Calculated properties

surface reaction HCOOH(ad) → COOH(ad) + H(ad) on ethylbenzene-modified Ru(0001) (1.3 molecules nm⁻²), 1.59 nm² cell, PhEt: ethylbenzene by r²SCAN+rVV10//rev-vdW-DF2 (remark: the same calculation in rev-vdW-DF2 missed its lab check on clean surfaces' barriers; any barrier to entering the layer is left out) → Ea,app (from the gas-phase reactant) -0.87 eV
elementary step Mo(N(CH3)2)4* → Mo(CH3NCH2)(N(CH3)2)3* + H* on the Si-covered Mo(110) surface (11.4 Si atoms nm⁻²), 1.75 nm² surface supercell by optB88-vdW//rev-vdW-DF2 (remark: the same calculation in rev-vdW-DF2 missed its lab check on clean surfaces' barriers) → Ea,app (from the gas-phase reactant) -1.09 eV
reaction Rh(cod)(Cp)* → Rh(cyclo[CCHCHCHCH])(cod)* + H* on Rh(111) precovered with 3.8 NH per nm², 1.57 nm² cell, cod: 1,5-cyclooctadiene by RPBE//rev-vdW-DF2 (remark: any barrier to entering the layer is left out) → Ea,app (from the gas-phase reactant) 1.09 eV